Simulation summary

formula, symmetry, method, result, measured
Re4As5S4, F-43m, r2SCAN meta-GGA, ρ_calc 8.44 g/cm³; signed distance to the hull of all other phases (positive above) 9 meV/atom; cohesive energy E_c 4.73 eV per atom; density of states at the Fermi level 0.21 per eV per atom, -
NiSn3, P6_3/m, r2SCAN+rVV10, ρ_calc 8.04 g/cm³; signed distance to the hull of all other phases (positive above) 143 meV/atom; cohesive energy E_c 3.81 eV per atom; density of states at the Fermi level 0.34 per eV per atom, -
dipotassium cyanamide (K2CN2), C2/m, r2SCAN meta-GGA, ρ_calc 2.20 g/cm³; signed distance to the hull of all other phases (positive above) -162 meV/atom; cohesive energy E_c 4.38 eV per atom, -
Pt7Rh, Fm-3m, r2SCAN meta-GGA, ρ_calc 20.13 g/cm³; signed distance to the hull of all other phases (positive above) 9 meV/atom; cohesive energy E_c 5.65 eV per atom; density of states at the Fermi level 1.40 per eV per atom, -
MgP2, P2_1/c, r2SCAN meta-GGA, ρ_calc 2.07 g/cm³; signed distance to the hull of all other phases (positive above) 64 meV/atom; cohesive energy E_c 3.31 eV per atom, -
CF3Na2O3Y, Pbca, r2SCAN+rVV10, ρ_calc 3.54 g/cm³; signed distance to the hull of all other phases (positive above) -2 meV/atom; cohesive energy E_c 5.54 eV per atom, -
BaGdKMo3O12, C2, r2SCAN meta-GGA, ρ_calc 4.96 g/cm³; signed distance to the hull of all other phases (positive above) -3 meV/atom; cohesive energy E_c 5.88 eV per atom, -
zinc-blende cadmium(II) selenide, F-43m, r2SCAN+rVV10, ρ_calc 5.60 g/cm³; signed distance to the hull of all other phases (positive above) -376 meV/atom; cohesive energy E_c 2.74 eV per atom, "density 5.74 g/cm³ (zincblende, 300 K); CdSe (P63mc): cohesive energy 484 kJ/mol (heats of formation)"
MoNbS4, Pm, rev-vdW-DF2, ρ_calc 4.78 g/cm³; signed distance to the hull of all other phases (positive above) 9 meV/atom; density of states at the Fermi level 0.46 per eV per atom, -
rock-salt vanadium(IV) carbide, -, r2SCAN meta-GGA, ρ_calc 5.87 g/cm³; cohesive energy E_c 6.67 eV per atom; density of states at the Fermi level 0.536 per eV per atom, "density 5.77 g/cm³ (face-centred cubic), cohesive energy 6.9 eV per atom (cubic, atomization energy from thermochemical data at 298 K)"
CaO6SiTe, P312, r2SCAN meta-GGA, ρ_calc 4.55 g/cm³; signed distance to the hull of all other phases (positive above) 10 meV/atom; cohesive energy E_c 5.20 eV per atom, -
strontium monoaluminate (SrAl2O4), C2, r2SCAN meta-GGA, ρ_calc 3.54 g/cm³; signed distance to the hull of all other phases (positive above) 14 meV/atom; cohesive energy E_c 6.21 eV per atom, -
InTe3Y, C2/m, r2SCAN+rVV10, ρ_calc 5.41 g/cm³; signed distance to the hull of all other phases (positive above) 71 meV/atom; cohesive energy E_c 3.88 eV per atom, -
Zr5Ga2C3, R-3m, DFT (PBEsol), ρ_calc 6.61 g/cm³; signed distance to the hull of all other phases (positive above) 10 meV/atom; density of states at the Fermi level 0.30 per eV per atom, -
nickel (Ni), Fm-3m, r2SCAN meta-GGA, ρ_calc 9.26 g/cm³; signed distance to the hull of all other phases (positive above) 0 meV/atom; cohesive energy E_c 4.65 eV per atom; density of states at the Fermi level 1.18 per eV per atom, "density 8.9 g/cm³ (cubic, 293 K), cohesive energy 4.44 eV per atom (0 K)"
KAu6In4, P-6m2, r2SCAN+rVV10, ρ_calc 11.69 g/cm³; signed distance to the hull of all other phases (positive above) 67 meV/atom; cohesive energy E_c 3.35 eV per atom; density of states at the Fermi level 0.29 per eV per atom, -
GeS4Sr3, Pmn2_1, r2SCAN+rVV10, ρ_calc 3.66 g/cm³; signed distance to the hull of all other phases (positive above) 56 meV/atom; cohesive energy E_c 4.67 eV per atom, -
As3LaZn3, Pnma, r2SCAN+D4, ρ_calc 6.29 g/cm³; signed distance to the hull of all other phases (positive above) -44 meV/atom, -
HfO4Sn, P2/c, r2SCAN+rVV10, ρ_calc 8.34 g/cm³; signed distance to the hull of all other phases (positive above) 33 meV/atom; cohesive energy E_c 6.47 eV per atom, -
PbSnTe2, P4/mmm, r2SCAN meta-GGA, ρ_calc 7.16 g/cm³; signed distance to the hull of all other phases (positive above) 9 meV/atom; cohesive energy E_c 3.03 eV per atom, -
Al6Ni5, Immm, r2SCAN meta-GGA, ρ_calc 5.50 g/cm³; signed distance to the hull of all other phases (positive above) 24 meV/atom; cohesive energy E_c 4.71 eV per atom; density of states at the Fermi level 0.41 per eV per atom, -
KHf2(AsO4)3, R-3c, r2SCAN meta-GGA, ρ_calc 4.65 g/cm³; signed distance to the hull of all other phases (positive above) -43 meV/atom; cohesive energy E_c 5.44 eV per atom, -
Ba3Mn2S6, I4/mmm, r2SCAN meta-GGA, ρ_calc 4.22 g/cm³; signed distance to the hull of all other phases (positive above) 31 meV/atom; cohesive energy E_c 4.50 eV per atom; density of states at the Fermi level 0.34 per eV per atom, -
hexagonal antiperovskite Ba3SbN, P63/mmc, r2SCAN+rVV10, ρ_calc 5.59 g/cm³; signed distance to the hull of all other phases (positive above) -138 meV/atom; cohesive energy E_c 3.99 eV per atom, -
MnSe6Ta2, C2/m, r2SCAN+rVV10, ρ_calc 7.44 g/cm³; signed distance to the hull of all other phases (positive above) 30 meV/atom; cohesive energy E_c 4.84 eV per atom; density of states at the Fermi level 0.39 per eV per atom, -
ClCu2Se, I-42d, HSE06+D3, ρ_calc 5.07 g/cm³; signed distance to the hull of all other phases (positive above) 116 meV/atom, -
AlCHfTa, P-6m2, DFT-LDA, ρ_calc 11.24 g/cm³; density of states at the Fermi level 0.32 per eV per atom, -
AgGaTeS, Cc, r2SCAN+rVV10, ρ_calc 5.53 g/cm³; signed distance to the hull of all other phases (positive above) 27 meV/atom; cohesive energy E_c 3.38 eV per atom, -
InTc2Ti3, P4/mmm, r2SCAN meta-GGA, ρ_calc 7.75 g/cm³; signed distance to the hull of all other phases (positive above) -23 meV/atom; cohesive energy E_c 5.35 eV per atom; density of states at the Fermi level 0.54 per eV per atom, -
CaNi2Si3, I4/mmm, r2SCAN meta-GGA, ρ_calc 4.37 g/cm³; signed distance to the hull of all other phases (positive above) 70 meV/atom; cohesive energy E_c 4.74 eV per atom; density of states at the Fermi level 0.43 per eV per atom, -
(NH4)2Mg3(SO4)3(OH)2·2H2O, Cmc21, r2SCAN+rVV10, ρ_calc 2.37 g/cm³; signed distance to the hull of all other phases (positive above) -4 meV/atom; cohesive energy E_c 4.19 eV per atom, -
Bi24NbS48Sb7, P1, r2SCAN+rVV10, ρ_calc 6.01 g/cm³; signed distance to the hull of all other phases (positive above) 58 meV/atom; cohesive energy E_c 3.34 eV per atom, -